Calculated properties

1. Sr3SiO5 [I4/mcm]: r2SCAN Fröhlich polaron constant α of conduction electrons 2.80, electron-polaron binding energy Eb 144 meV, electron-polaron mass m_pol 0.74 m_0, average LO phonon energy 49 meV
2. HoBi2O4Br [No. 123]: r2SCAN Fröhlich polaron constant α of conduction electrons 1.39, electron-polaron binding energy Eb 62 meV, electron-polaron mass m_pol 0.34 m_0, Fröhlich coupling constant α for holes 2.76, hole polaron binding energy 127 meV, average LO phonon energy 44 meV